Simulation summary

At the hybrid DFT (HSE06) level, BeAg2SnSe4 in I-4 shows a cell length a of 6.001 Å and a lattice constant c of 10.93 Å.

At the MACE-MPA-0 (machine-learned potential) level, Y4Ni2Ru2Ga in Cm shows a cell volume per atom of 20.4 Å³/atom.

According to hybrid DFT (HSE06), Br incorporated on the Cl sublattice (site 4 of 4) in W2NCl8 in No. 2 (1 of 24 replaced) (remark: doubtful: it includes the strain energy of another functional's geometry) has a ΔE_sub of 0.39 eV.

At the DFT (r2SCAN) level, CdHg2SeTe2 in No. 36 shows a cell volume per atom of 33.3 Å³/atom.